When a surface Ti atom (bonded to 5 O, and to O of the adsorbate; 1.0 Å below the adsorbate-free surface's top heavy atom) beside the adsorbed product of the step MeOH → OMe* + H* (MeOH dissociates at a bond to H) on clean rutile TiO$_2$(110) (coverage 0.87 × 10¹⁴ cm⁻²) is calculated with PBEsol ΔSCF on r2SCAN+rVV10 geometries (remark: its calibration, in a metal, may not carry over; the product may have lower forms; less sure, as electrons probably drifted into a level that the hole pulls down; less sure for a transition metal in a compound), the Ti 2p3/2 binding energy (referenced to the vacuum level of the adsorbate-free surface, calibrated to one measured line) is 463.39 eV. We ran PBEsol ΔSCF on r2SCAN+rVV10 geometries on a surface Ti atom (bonded to H and 8 Si; 0.1 Å below the adsorbate-free surface's top heavy atom) beside intact adsorbed W(NtBu)2(NMe2)2 on bare (001) surface of C54-TiSi$_2$ (coverage 0.64 × 10¹⁴ cm⁻²) (remark: its lab check passed, but had no case like this; the thin slab distorts; the surface is metastable, as it has a lower form; partly dissociated, with a bond stretched by over 18%; its calibration, in a metal, may not carry over; a bond of the surface opens) and found that its Ti 2p3/2 BE (vs. E$_F$, one-point calibration to experiment) is 453.58 eV. We ran r2SCAN ΔSCF on r2SCAN+rVV10 geometries on a surface Ti atom (bonded to 5 N, and to Si of the adsorbate; level with the adsorbate-free surface's top heavy atom) beside the adsorbed product of the step SiH3(NiPr2) → SiH3* + NiPr2* on TiN(100) (clean surface) (coverage 0.86 × 10¹⁴ cm⁻²) (remark: its lab check passed, but had no case like this; its calibration, in a metal, may not carry over; the product may have lower forms) and found that its Ti 2p3/2 BE (vs. E$_F$, one-point calibration to experiment) is 454.90 eV. When a Ti atom (bonded to 3 N at 2.09 to 2.13 Å and 2 O at 2.11 to 2.27 Å; bonded to the added O; in the electrode's outer plane that the polarization points towards) at interstitial O (1.4 Å outside the electrode's outer plane that the polarization points towards) in a stack of orthorhombic-phase Hf$_{0.5}$Zr$_{0.5}$O$_2$ with TiN(111) top and bottom electrodes is calculated with LAK ΔSCF on r2SCAN geometries (remark: atoms' shifts narrowly missed their lab check; one small model of the interface; the stack's own moments are left out), the Ti 2p3/2 core-electron binding energy (CEBE) from the Fermi level, with one-line calibration to experiment is 454.61 eV and the ΔE$_B$(Ti 2p) relative to the electrode-interior average without the defect is -0.38 eV. We ran PBEsol ΔSCF on r2SCAN+rVV10 geometries on a surface Ti atom (bonded to H and 9 Ti, and to O of the adsorbate; 0.1 Å above the adsorbate-free surface's top heavy atom; one of 2 alike) beside reacted EtOH (split into C2H5O (on Ti) and H (on Ti)) on bare Ti(0001) (coverage 0.84 per nm²) (remark: its lab check passed, but had no case like this; other products may be lower) and found that its Ti 2p3/2 BE (vs. E$_F$, one-point calibration to experiment) is 453.92 eV and its E$_B$(Ti 2p3/2) − E$_B$(substrate Ti 2p3/2) is 0.18 eV. We ran PBEsol ΔSCF on r2SCAN geometries on a Ti atom (bonded to 1 C at 2.13 Å, 4 Al at 2.68 to 3.00 Å and 1 Hf at 3.19 Å; 2.9 Å from the defect's centre; in the electrode's outer plane) at F on O's site (2.7 Å into the monoclinic HfO2(001) from the electrode's outer plane) in a stack of Ti$_3$AlC(001)/m-HfO$_2$(001)/Ti$_3$AlC(001) MIM structure (remark: atoms' shifts narrowly missed their lab check; one small model of the interface; atoms move off their sites; the stack's own moments are left out) and found that its Ti 2p3/2 core-electron binding energy (CEBE) from the Fermi level, with one-line calibration to experiment is 454.71 eV, its ΔE$_B$(Ti 2p) relative to the electrode-interior average without the defect is 0.13 eV, its initial-state component of the Ti 2p binding-energy shift, referenced to the average peak position inside the electrode in the defect-free structure is 0.27 eV and its core-hole relaxation part of the Ti 2p chemical shift with respect to the average line inside the electrode in the pristine structure is -0.14 eV. When a Ti atom (bonded to 4 I, and to 4 Ir of the surface) of intact adsorbed TiI4 on pristine Ir(111) (coverage 0.98 × 10¹⁴ cm⁻²) is calculated with r2SCAN ΔSCF on r2SCAN+rVV10 geometries (remark: its lab check passed, but had no case like this; partly dissociated, with a bond stretched by over 18%; its calibration, in a metal, may not carry over; at best metastable, as a reacted form is lower; less sure for a transition metal in a compound), the Ti 2p3/2 BE (vs. E$_F$, one-point calibration to experiment) is 454.53 eV. We ran r2SCAN ΔSCF on r2SCAN+rVV10 geometries on a Ti atom (in C6H18N3Ti; bonded to 3 N, and to 3 N of the surface) of reacted Ti(NMe2)4 (split into C6H18N3Ti (on N and Si) and C2H6N (on Si)) on pristine β-Si$_3$N$_4$(0001) (coverage 0.67 × 10¹⁴ cm⁻²) (remark: its lab check passed, but had no case like this; the surface is metastable, as it has a lower form; its calibration, in a metal, may not carry over; other products may be lower; less sure, as electrons probably drifted into a level that the hole pulls down; less sure for a transition metal in a compound) and found that its Ti 2p3/2 binding energy (referenced to the vacuum level of the adsorbate-free surface, calibrated to one measured line) is 462.31 eV. When a Ti atom (bonded to 4 Cl, and to 2 N of the surface) of intact adsorbed TiCl4 on AlN(10-10), with one NH2 on each top Al and one H on each top N (coverage 1.08 per nm²) is calculated with r2SCAN ΔSCF on r2SCAN+rVV10 geometries (remark: its lab check passed, but had no case like this; its calibration, in a metal, may not carry over; less sure, as electrons probably drifted into a level that the hole pulls down; less sure for a transition metal in a compound), the Ti 2p3/2 binding energy (referenced to the vacuum level of the adsorbate-free surface, calibrated to one measured line) is 461.77 eV. When a Ti atom (bonded to 1 H at 1.74 Å and 6 N at 2.13 to 2.19 Å; bonded to the added H; 2.2 Å into the electrode from the electrode's outer plane) at interstitial H (3.2 Å into the electrode from the electrode's outer plane) in a stack of TiN(001)/a-SiO$_2$/TiN(001) (+1.7 O/nm²) is calculated with PBEsol ΔSCF on r2SCAN geometries (remark: atoms' shifts narrowly missed their lab check; one small model of the interface), the Ti 2p3/2 core-electron binding energy (CEBE) from the Fermi level, with one-line calibration to experiment is 455.36 eV, the ΔE$_B$(Ti 2p) relative to the electrode-interior average without the defect is -0.19 eV, the initial-state component of the Ti 2p binding-energy shift, referenced to the average peak position inside the electrode in the defect-free structure is -0.17 eV and the core-hole relaxation part of the Ti 2p chemical shift with respect to the average line inside the electrode in the pristine structure is -0.02 eV. When a Ti atom (in C6H18N3Ti; bonded to 3 N, and to As of the surface) of the adsorbed product of the step Ti(NMe2)4 → Ti(NMe2)3* + NMe2* on bare GaAs(110) (coverage 0.74 per nm²) is calculated with HSE06 ΔSCF on r2SCAN+rVV10 geometries (remark: its lab check passed, but had no case like this; its calibration, in a metal, may not carry over; the product may have lower forms; less sure, as electrons probably drifted into a level that the hole pulls down; less sure for a transition metal in a compound), the Ti 2p3/2 binding energy (referenced to the vacuum level of the adsorbate-free surface, calibrated to one measured line) is 460.74 eV.